Simulation summary

hydrogenated amorphous silicon carbonitride (SiCN:H) with 21% H (modelled as Si46N32C26H28), reaction Si-H + HCl → Si-Cl + H2 of one molecule with one Si-H bond, at one 1.5 Å bond picked as typical, with the attacked Si bonded to H at 1.50, C at 1.78, C at 1.82 and C at 1.97 Å, and the leaving H to 1 Si, in the product; r2SCAN+rVV10 (remark: the glass is a bond-switching model); Si···Cl separation of the attacked centre and the guest molecule's Cl 2.12 angstrom